| crystal | space group | functional | result |
|---|---|---|---|
| hexagonal La3GaCrS7 | P63, No. 173 | r2SCAN | mean atoms-in-molecules (AIM) basin volume for La 20.9 Å³; mean atoms-in-molecules (AIM) basin volume for Ga 11.8 Å³; mean atoms-in-molecules (AIM) basin volume for Cr 10.7 Å³; mean atoms-in-molecules (AIM) basin volume for S 27.1 Å³ |
| cubic CaCu3Cr2Sb2O12 | Pn-3, No. 201 | r²SCAN+U | absolute local spin moment on Cu including SOC 0.68 Bohr magnetons; absolute local spin moment on Cr including SOC 2.41 Bohr magnetons; total ms (with SOC) 3.00 μB per formula unit |
| Cr2GeO4F2 | Pnma | r²SCAN+U shifted to the HSE06 gap | real part of the refractive index for E ∥ a at 589 nm 1.87; nb(589 nm) 1.91; refractive index nc at 589 nm 1.84 |
| monoclinic Zn3Te2Se | Cc, No. 9 | r²SCAN+rVV10 | electron effective mass me* along the b direction 0.13 mₑ; electron effective mass perpendicular to that direction 0.12 mₑ |